the gas-phase dissociative ionization e⁻ + InH(OiPr) → InH⁺ + OiPr + 2 e⁻ was studied in B2GP-PLYP-D3(BJ)//ωB97X-D3(BJ) (remark: not checked against measurements), where its thermodynamic threshold energy at 0 K equals 9.90 eV. Within transition-state theory on ωB97M-V//r²SCAN+rVV10, the reaction N-H* + SiH2I2 → N-SiH2I* + HI (first ligand exchange) on β-Si3N4(0001) surface with 6.0 NH2/nm² and 6.0 NH/nm² (1.50 nm² simulation cell) (remark: r2SCAN+rVV10 missed its lab check on barriers; the products lie above the transition state) is found to have a log₁₀ of the first-order rate constant for reaction from the adsorbed state, in s⁻¹, at 300 °C of 10.1 and a log₁₀ of the first-order rate constant for reaction from the adsorbed state, in s⁻¹, at 400 °C of 10.4. Si_{Nb} in cubic niobium (Nb) (space group Im-3m, cubic) was studied in DFT (r2SCAN), where its defect relaxation volume (216-site supercell) equals -5.9 Å3, its shortest defect–Nb distance equals 2.84 Å and its Bader charge of the Si defect atom equals -1.20 e. Within rev-vdW-DF2//r²SCAN+rVV10, WCl5 adsorbed on a full inhibitor layer of acetylacetone (enol) (bound by Hacac → C5H7O2* + ½ H2; 2.7 per nm²) on clean W(110) surface (1.48 nm² periodic slab model) (remark: not checked against measurements; the adsorbed precursor is ionized, so this holds only at about one per cell) is found to have a molecular ΔE_ads (negative for binding) of -0.87 eV. Within r²SCAN+rVV10, the reaction Mn(acac)2* → Mn vacancy + Mn(acac)2(g) at a top Mn atom (originally bonded to 5 Cl) on MnCl2(10-14) facet (in-plane supercell area: 1.58 nm2) (remark: not checked against measurements) is found to have an etch product desorption energy of 2.40 eV. The reaction C3H9OSi* + H2O → C3H10OSi + OH* at a full inhibitor layer of (dimethylamino)trimethylsilane (bound by SiMe3(NMe2) + H* → SiC3H9* + C2H7N; 2.7 per nm²) on amorphous MoO3 with 4.1 OH/nm² (model of the native oxide on Mo) (1.46 nm² periodic slab model) was studied in ωB97M-V//r²SCAN+rVV10 (remark: r2SCAN+rVV10 missed its lab check on layers' densities and losses; one patch of a glass that a learned potential made), where its reaction energy from the separated reactants to the adsorbed products equals -0.01 eV, its overall reaction energy, separated reactants to separated products equals 0.79 eV and its gaseous product desorption energy equals 0.80 eV. O at an interstitial site in amorphous In-Ga-Zn oxide (In:Ga:Zn = 4:1:1 at. ratio) (at a site where it rests at charge 0 as a peroxide ion, with O bonded to In at 2.12 Å, In at 2.29 Å, and O bonded to Ga at 2.07 Å, In at 2.17 Å, In at 2.49 Å, Fermi level at the conduction band minimum, against ½O2) was studied in hybrid DFT (HSE06) (remark: a learned potential made the glass; not checked against measurements, and a related check on crystals missed; a single hole may be bound too weakly; one site in one model), where its E^f (q = -1) equals 0.20 eV. Within scalar-relativistic r²SCAN, an isolated pair of neutral Fe and Lu atoms (lowest electronic state found, relative to the separate atoms) (remark: not checked against measurements) is found to have an interaction energy at a separation of 1.3 Å of 21.87 eV, an interaction energy at a separation of 1.4 Å of 11.69 eV, an interaction energy at a separation of 1.5 Å of 5.859 eV, an interaction energy at a separation of 1.6 Å of 2.692 eV, an interaction energy at a separation of 1.8 Å of -0.626 eV and an interaction energy at a separation of 2 Å of -1.387 eV. Within r²SCAN+rVV10//rev-vdW-DF2, SiH2N(CH3)2* dissociation into N(CH3)2* and SiH2* on the Ni/Si-terminated NiSi(111) surface (remark: not checked against measurements) is found to have a ΔE of reaction with adsorbates at infinite separation of 0.07 eV. a vacuum-separated ZrO2 (101) slab containing 5 cation planes and constructed from the tetragonal structure (space group P42/nmc) (indices for (a, b, c) = (3.6, 3.6, 5.2) Å, 4 HF(ads) per 45 Å² on each side) was studied in r²SCAN+rVV10 (remark: not checked against measurements), where its surface stress σ_s parallel to the 7.19 Å side of the cell (+ tensile, − compressive) equals -2.22 N/m, its tension-positive surface stress at right angles to the cell's 7.19 Å side equals 0.31 N/m and its shear surface stress along the 7.19 Å cell edge (absolute value) equals 0.00 N/m. An In atom (bonded to 6 O at 2.07 to 2.41 Å) in amorphous InGaZnO_x (In/Ga/Zn molar ratio 1/3/2) (no defects, quench #2) was studied in LAK on r²SCAN geometries (remark: such values missed their lab check, which had only other elements; a learned potential made the glass), where its ¹¹⁵In NQCC (C_Q) equals -236 MHz. Within PBE0-D3(BJ)//ωB97X-D3(BJ), the gas-phase ion-pair formation e⁻ + RuHF2 → RuHF⁺ + F⁻ + e⁻ (remark: not checked against measurements) is found to have a thermodynamic threshold energy at 0 K of 10.44 eV.